First-principles data

With rMS-RPBEl, we obtain for Sb3GaS4Te2 (space group Cm) a density of states within about 0.2 eV of the Fermi level of 0.264 states/eV per atom.
Calculations on monoclinic Sn2In3Cu2 (space group C2/m) with HSE06 yield a density of states within about 0.2 eV of the Fermi level of 0.330 states/eV per atom.
With LDA, we obtain for trigonal IrLaSbO6 (space group P312) (biaxially strained by -4.5% in the (0001) plane, cell otherwise fixed) a density of states within about 0.2 eV of the Fermi level of 0.697 states/eV per atom, a spin polarisation near the Fermi level of -47.60 % and a largest spin moment on one atom of 0.477 μB.
With HSE06, we obtain for tetragonal Ru5TaSi4 (space group P4/mmm) a density of states within about 0.2 eV of the Fermi level of 0.296 states/eV per atom.